r²SCAN+rVV10 shifted to the HSE06 gap gives K2AgAs (Cmcm, #63) a long-wavelength refractive index of 2.58, an electronic contribution to the dielectric constant of 6.68, a refractive index at 589 nm of 3.23, a birefringence Δn at long wavelengths of 0.434, a birefringence at a wavelength of 589 nm of 0.926 and an absorption threshold for vertical transitions at α = 1 μm⁻¹ of 2.22 eV.

r²SCAN+rVV10 shifted to the HSE06 gap predicts that C4H7InO5 (Cmcm) has a long-wavelength refractive index of 1.57, an electronic contribution to the dielectric constant of 2.46, a refractive index at 589 nm of 1.58, a birefringence Δn at long wavelengths of 0.111, a birefringence at a wavelength of 589 nm of 0.117 and a V-number of 58.

r²SCAN+rVV10 shifted to the HSE06 gap gives KAgHfSe2S (P2_1/m, #11) a long-wavelength refractive index of 2.59, an electronic contribution to the dielectric constant of 6.72, a refractive index at 589 nm of 2.98, a birefringence Δn at long wavelengths of 0.263, a birefringence at a wavelength of 589 nm of 0.673 and an absorption threshold for vertical transitions at α = 1 μm⁻¹ of 2.10 eV.

r²SCAN shifted to the HSE06 gap predicts that Pr6Si4S17 (P-1, #2) has a long-wavelength refractive index of 2.38, an electronic contribution to the dielectric constant of 5.68, a refractive index at 589 nm of 2.50, a birefringence Δn at long wavelengths of 0.053, a birefringence at a wavelength of 589 nm of 0.062 and a V-number of 16.